ZrSHCl (R3m) by LDA => CBM effective mass 0.92 m0